DFT results

## Ba3La4O9 (R3)
r²SCAN results
volume per atom: 19.8 Å³ per atom

## orthorhombic Ba2 Hf1 O4 (Pbam, orthorhombic)
r²SCAN results
remark: has imaginary modes
phonon ω$_{min}$ (imaginary modes negative): -32 cm^-1
highest phonon frequency ω$_{max}$: 625 cm^-1

## olivine-type CaYGaO$_4$ (Pnma, orthorhombic), electrons
HSE06+SOC results
thermopower S with 1e+18 carriers/cm³ at 900 K: -534 μV K⁻¹
thermopower S with 1e+19 carriers/cm³ at 900 K: -337 μV K⁻¹
thermopower S with 1e+20 carriers/cm³ at 900 K: -156 μV K⁻¹

## In3AlSb4 (P-43m)
r²SCAN+rVV10 and r²SCAN results
highest thickness-shear piezoelectric coupling K²: 0.3 %
maximum e$_{31}$,f of a clamped film: 0.10 C m⁻²
maximum harvesting FOM (e$_{31}$,f)²/(ε_0ε_r): 0.1 GPa